DFT results

compound & symmetry & functional & remark & result \\
\hline
cubic Ca$_{3}$Be$_{3}$W$_{2}$O$_{12}$ & Ia-3d & HSE06 hybrid DFT & - & theoretical VBM–CBM gap 4.60 eV \\
orthorhombic MoI$_{2}$F$_{6}$ & Fmmm & r²SCAN, from the optical spectrum & - & intraband plasma frequency 2.85 eV \\
NaBa3SbO6 & R-3c & r²SCAN, harmonic & - & mean force constant of Sb (r2SCAN) 538 N/m \\
GaBrF & P21/c & r²SCAN+rVV10 & - & magnetic moment per atom 0.00 μ_B/atom \\
hexagonal LiBaP & P-6m2 & r²SCAN+rVV10 & - & E$_{form}$ -1.07 eV atom⁻¹ \\
tetragonal Pd$_{5}$GaAs & P4/mmm & r2SCAN meta-GGA & - & atomic volume 15.4 Å³/atom \\
zinc-blende beryllium sulfide & - & r2SCAN meta-GGA & - & LTC in the direction of easiest heat flow at 300 K from the phonon Boltzmann equation at the r2SCAN level 150.10 W/m-K; thermal-conductivity-weighted median phonon mean free path at 300 K from r2SCAN BTE calculations 154.0 nm; isotopically pure average lattice thermal conductivity at 300 K (r2SCAN, BTE) 162.73 W/m-K; four-phonon (4ph) share of scattering among the phonons responsible for heat transport at 300 K from the Peierls–Boltzmann equation in r2SCAN 5 %; κ$_{ph}$,a (300 K, r2SCAN BTE) 150.10 W/m-K; component of the lattice thermal conductivity tensor along b at 300 K (DFT-r2SCAN, BTE) 150.10 W/m-K \\
KLi2F3 & I4/mmm & HSE06 hybrid DFT & - & theoretical VBM–CBM gap 9.46 eV \\
YZnGe & P-6m2 & r2SCAN meta-GGA & - & theoretical VBM–CBM gap 0.00 eV \\
shandite Rh$_{3}$Sn$_{2}$S$_{2}$ & R-3m & r²SCAN+rVV10 & the magnetic order is undecided & magnetic moment per atom 0.07 μ_B/atom \\
tetragonal KBe$_{4}$SiAs$_{2}$ & P4/mmm & r2SCAN meta-GGA & - & E$_{form}$ -0.21 eV atom⁻¹ \\
triclinic MoFeLi3O5 & P1 & derived from harmonic phonons (r²SCAN, with PBEsol+U's Born charges) & - & volumetric lattice heat capacity C$_{V}$/V at 298 K from r2SCAN harmonic phonons 3.51 MJ/(m³·K) \\
L12 Cu$_{3}$Au & - & r2SCAN meta-GGA & - & magnetic moment per atom 0.00 μ_B/atom \\
Ca(OH)F & P21/m & HSE06 hybrid DFT & - & theoretical direct gap E$_{g}$^dir 6.63 eV \\
rhombohedral Sr$_{2}$YSbO$_{6}$ & R-3 & r2SCAN meta-GGA & - & electronic contribution to the dielectric constant 3.70; frequency of the softest optical mode at the Brillouin-zone center 38 cm⁻¹; ω$_{max}$(Γ) with LO–TO splitting 757 cm⁻¹; mean infrared-active phonon frequency 108 cm⁻¹ \\
tetragonal PtBe$_{2}$ & I4/mmm & r2SCAN meta-GGA & - & atomic volume 11.4 Å³/atom \\
orthorhombic KAuO$_{2}$ (potassium aurate) & Pmmm & r2SCAN meta-GGA & - & magnetic moment per atom 0.00 μ_B/atom \\
LaTeCl & Pnma & DD-r²SCANH with spin-orbit coupling & - & theoretical VBM–CBM gap 1.68 eV \\
rhombohedral PtSn$_{3}$S$_{2}$ & R32 & HSE06 hybrid DFT & - & theoretical VBM–CBM gap 0.00 eV \\
NbPb4Se2 & P3m1 & r²SCAN+rVV10 & - & mass density 9.53 g/cm^3; E$_{hull}$ (compound itself excluded from the hull) 16 meV/atom; atomisation energy per atom 3.98 eV atom⁻¹; N(E$_{F}$) 0.37 per eV per atom \\
trigonal CaBeAsI & P-3m1 & rev-vdW-DF2 & - & atomic volume 24.6 Å³/atom \\
orthorhombic CsNbSe$_{2}$S & Cmc2$_{1}$ & r²SCAN+rVV10 & - & magnetic moment per atom 0.00 μ_B/atom \\
cubic LuRh$_{3}$ & Pm-3m & r2SCAN meta-GGA & - & E$_{hull}$ (compound itself excluded from the hull) 14 meV/atom; N(E$_{F}$) 0.91 per eV per atom \\
orthorhombic HfMoB & Cmcm & r2SCAN meta-GGA & - & atomic volume 13.7 Å³/atom \\